DFT results

When Tc3Fe13 [No. 38] is calculated with r2SCAN, the calculated density is 8.69 g/cm^3, the energy above the lowest-energy combination of other phases is 58 meV atom⁻¹, the E_coh per atom is 4.91 eV/atom and the density of states at the Fermi level is 0.63 per eV per atom. We ran r2SCAN on TaMnAl [No. 63] and found that its calculated density is 9.73 g/cm^3, its energy above the lowest-energy combination of other phases is -26 meV atom⁻¹, its E_coh per atom is 5.24 eV/atom and its density of states at the Fermi level is 0.59 per eV per atom. We ran r2SCAN on moissanite-6H (SiC) and found that its calculated density is 3.22 g/cm^3, its energy above the lowest-energy combination of other phases is -300 meV atom⁻¹ and its E_coh per atom is 6.44 eV/atom. Experiment gives it a density of 3.211 g/cm³ (6H, 293 K) and a cohesive energy of 6.34 eV per atom (6H). We ran r²SCAN+U on AcVO4 [I41/amd] and found that its calculated density is 5.79 g/cm^3 and its energy above the lowest-energy combination of other phases is -241 meV atom⁻¹. When FeB-type LaSi is calculated with r²SCAN+rVV10, the calculated density is 5.41 g/cm^3, the energy above the lowest-energy combination of other phases is 5 meV atom⁻¹, the E_coh per atom is 5.34 eV/atom and the density of states at the Fermi level is 0.69 per eV per atom. In experiments on LaSi (Pnma), the density is 5.43 g/cm³ (X-ray). We ran r2SCAN on TlTiSbO6 [No. 149] and found that its calculated density is 7.07 g/cm^3, its energy above the lowest-energy combination of other phases is 31 meV atom⁻¹ and its E_coh per atom is 4.84 eV/atom. We ran r²SCAN+rVV10 on CoNiSb6 [No. 12] and found that its calculated density is 7.52 g/cm^3, its energy above the lowest-energy combination of other phases is 19 meV atom⁻¹, its E_coh per atom is 3.47 eV/atom and its density of states at the Fermi level is 0.39 per eV per atom. When Ti8BC3 [No. 166] (no spin) is calculated with r2SCAN, the calculated density is 4.43 g/cm^3, the E_coh per atom is 6.18 eV/atom and the density of states at the Fermi level is 0.493 per eV per atom. When CaIr2B2 [Fddd] is calculated with r2SCAN, the calculated density is 10.12 g/cm^3, the energy above the lowest-energy combination of other phases is -99 meV atom⁻¹, the E_coh per atom is 6.52 eV/atom and the density of states at the Fermi level is 0.14 per eV per atom. When K2V3O8 [No. 2] is calculated with r²SCAN+U, the calculated density is 2.90 g/cm^3 and the energy above the lowest-energy combination of other phases is 53 meV atom⁻¹. When ScHf3N4 [No. 221] is calculated with r2SCAN, the calculated density is 11.53 g/cm^3, the energy above the lowest-energy combination of other phases is 12 meV atom⁻¹ and the density of states at the Fermi level is 0.25 per eV per atom. When SmCu3Fe4O12 [No. 204] is calculated with r2SCAN, the calculated density is 6.45 g/cm^3, the energy above the lowest-energy combination of other phases is -4 meV atom⁻¹ and the density of states at the Fermi level is 0.17 per eV per atom. When Pb15OsTe24 [No. 1] is calculated with r²SCAN+rVV10, the calculated density is 7.86 g/cm^3 and the E_coh per atom is 3.13 eV/atom. We ran r2SCAN on K3Al2As3 [No. 11] and found that its calculated density is 2.94 g/cm^3, its energy above the lowest-energy combination of other phases is -66 meV atom⁻¹ and its E_coh per atom is 3.02 eV/atom. We ran r2SCAN on andalusite (Al2SiO5) and found that its calculated density is 3.15 g/cm^3, its energy above the lowest-energy combination of other phases is -4 meV atom⁻¹ and its E_coh per atom is 6.46 eV/atom. Measurements on Al2SiO5 (Pnnm) find a density of 3.2 g/cm³ (andalusite). We ran r2SCAN on ZrPdGa2 [Cmcm] and found that its calculated density is 8.37 g/cm^3, its energy above the lowest-energy combination of other phases is 11 meV atom⁻¹, its E_coh per atom is 4.58 eV/atom and its density of states at the Fermi level is 0.47 per eV per atom.